At the PET-MAD-S 1.6 (machine-learned potential) level, an As atom occupying a Te lattice site (As_Te) (site 2 of 2) in SnSb2Se2Te2 (R3m) (1 of 8 replaced) (remark: doubtful: it includes the strain energy of another functional's geometry) shows an energy of substitution of 0.36 eV.
At the DFT (PBE) level, a N atom occupying a Se lattice site (N_Se) in ordered PbS0.5Se0.5 (Pmmn) (1 of 8 replaced) (remark: doubtful) shows an energy of substitution of 3.40 eV.
At the DFT (PBEsol) level, a Co atom occupying a Ru lattice site (Co_Ru) (next to 1 Ge, 6 Ru and 6 Si) in ordered RuGe0.25Si0.75 (R3) (1 of 16 replaced) shows an energy of substitution of 0.39 eV.
According to r2SCAN meta-GGA, an In atom occupying a Cd lattice site (In_Cd) in wurtzite cadmium sulfide (1 of 18 replaced) has an energy of substitution of 0.98 eV.
At the PET-MAD-S 1.6 (machine-learned potential) level, a Cl atom occupying a C lattice site (Cl_C) in Hf2TiCN2 (P3m1) (1 of 4 replaced) shows an energy of substitution of 2.18 eV.
According to MACE-MPA-0 (machine-learned potential), a Sn atom occupying an In lattice site (Sn_In) in zinc indium gallium oxide (Zn3InGaO6) (R3m) (1 of 4 replaced) has an energy of substitution of 0.11 eV.
According to rev-vdW-DF2, an In atom occupying a Ge lattice site (In_Ge) in ScGeSbTe4 (R3m) (1 of 4 replaced) has an energy of substitution of -0.41 eV.
According to DFT-LDA, a Mo atom occupying a Ta lattice site (Mo_Ta) in AgTaO3 (silver tantalate) (R-3c) (1 of 8 replaced) (remark: doubtful: it includes the strain energy of another functional's geometry) has an energy of substitution of 3.61 eV.
At the TPSS level, Zn substituting for Al (next to 8 Al, 1 Nb and 3 Ti) in TiNbAl6 (C2/m) (1 in 18) (remark: doubtful: it includes the strain energy of another functional's geometry) shows an energy of substitution of 0.46 eV.
At the PBE+rVV10L level, Bi substituting for Mo in WMoSe4 (P-1) (1 in 4) (remark: doubtful: it includes the strain energy of another functional's geometry) shows an energy of substitution of 5.17 eV.
At the DFT-LDA level, a N atom occupying a C lattice site (N_C) (site 3 of 5) in ordered Sn0.2Si0.8C (P3m1) (1 of 20 replaced) (remark: doubtful) shows an energy of substitution of -0.92 eV.
At the DFT (PBEsol) level, an O atom occupying a N lattice site (O_N) (site 8 of 8) in ordered Ge0.5Si2.5N4 (Pm) (1 of 16 replaced) (remark: doubtful: it includes the strain energy of another functional's geometry) shows an energy of substitution of 0.80 eV.
At the DFT (PBE) level, a Pt atom occupying a Ni lattice site (Pt_Ni) (16-fold site) in Hf-Ni compound HfNi5 (F-43m) (1 of 20 replaced) (remark: doubtful: it includes the strain energy of another functional's geometry) shows an energy of substitution of -1.04 eV.
At the PET-OMAD-S (machine-learned potential) level, a Sn atom occupying a W lattice site (Sn_W) in NbWCN (P3m1) (1 of 9 replaced) shows an energy of substitution of 4.05 eV.
According to DFT-LDA, an Al atom occupying a Ge lattice site (Al_Ge) in CdGeP2 (cadmium germanium phosphide) (R3m) (1 of 7 replaced) (remark: doubtful: it includes the strain energy of another functional's geometry) has an energy of substitution of -1.11 eV.
According to DFT (PBEsol), a Bi atom occupying a Si lattice site (Bi_Si) (site 3 of 5) in SiC (silicon carbide) (P3m1) (1 of 20 replaced) (remark: doubtful: it includes the strain energy of another functional's geometry) has an energy of substitution of 6.32 eV.
At the DFT (PBE) level, an In atom occupying an Al lattice site (In_Al) (next to 8 Al and 4 Cu) in Al-Cu compound Al2Cu (P2/m) (1 of 24 replaced) (remark: doubtful: it includes the strain energy of another functional's geometry) shows an energy of substitution of 1.15 eV.
According to PBE+D3, a Cd atom occupying a Ga lattice site (Cd_Ga) (next to 1 Ga and 3 S) in ordered GaSe0.5S0.5 (P-6m2) (1 of 16 replaced) (remark: doubtful: it includes the strain energy of another functional's geometry) has an energy of substitution of 0.94 eV.
According to PBEsol+D3(BJ), a Cd atom occupying an In lattice site (Cd_In) (next to 1 As and 3 P) in ordered InAs0.5P0.5 (P3m1) (1 of 18 replaced) (remark: doubtful: it includes the strain energy of another functional's geometry) has an energy of substitution of 0.82 eV.
According to DFT (PBEsol), a Ga atom occupying a Sn lattice site (Ga_Sn) in ordered Sn0.5Si0.5O2 (Cmmm) (1 of 4 replaced) has an energy of substitution of 0.61 eV.
At the DFT (PBEsol) level, a Sb atom occupying a Si lattice site (Sb_Si) (next to 4 Si) in ordered Si0.5Ge0.375Sn0.125 (P3m1) (1 of 16 replaced) shows an energy of substitution of 0.58 eV.
According to DFT (PBE), an As atom occupying a S lattice site (As_S) in ordered CdSe0.75S0.25 (P-43m) (1 of 4 replaced) has an energy of substitution of 2.03 eV.
At the DFT-LDA level, a Cu atom occupying an Ir lattice site (Cu_Ir) in Zr-Ir compound Zr2Ir (I4/mcm) (1 of 8 replaced) (remark: doubtful: it includes the strain energy of another functional's geometry) shows an energy of substitution of 1.56 eV.
According to MACE-MPA-0 (machine-learned potential), Mg substituting for Si (site 3 of 5) in Sn3Si5 (P3m1) (1 in 20) has an energy of substitution of 0.81 eV.
At the DFT-LDA level, a Ge atom occupying a Si lattice site (Ge_Si) (10-fold site) in cobalt nickel silicide (CoNiSi4) (R-3m) (1 of 16 replaced) (remark: doubtful: it includes the strain energy of another functional's geometry) shows an energy of substitution of 0.82 eV.
At the DFT (PBEsol) level, a Ga atom occupying a Si lattice site (Ga_Si) in ordered Ge0.75Si0.25 (P-6m2) (1 of 8 replaced) shows an energy of substitution of 0.13 eV.
At the DFT (PBEsol) level, substitutional Ni (Ni_Co) in Co (cobalt) (Fm-3m) (1 of 27 replaced) shows an energy of substitution of -0.03 eV.
According to DFT (PBEsol), a Mn atom occupying a Cu lattice site (Mn_Cu) in β-copper(I) iodide (P63mc) (1 of 18 replaced) has an energy of substitution of 1.45 eV.
According to DFT (PBE), B substituting for C (site 1 of 2) in W2C (P-31m) (1 in 9) has an energy of substitution of -0.07 eV.
According to MACE-MPA-0 (machine-learned potential), a Mo atom occupying a Nb lattice site (Mo_Nb) in hafnium tantalum niobium carbide (HfTaNbC3) (I4mm) (1 of 5 replaced) has an energy of substitution of 1.15 eV.
According to DFT (PBEsol), a Sb atom occupying a Si lattice site (Sb_Si) in MnP-type nickel monosilicide (1 of 16 replaced) has an energy of substitution of 1.63 eV.
At the r2SCAN meta-GGA level, an As atom occupying a N lattice site (As_N) (site 4 of 4) in indium aluminum gallium nitride (In3Al2GaN6) (Cm) (1 of 24 replaced) (remark: doubtful: it includes the strain energy of another functional's geometry) shows an energy of substitution of 3.43 eV.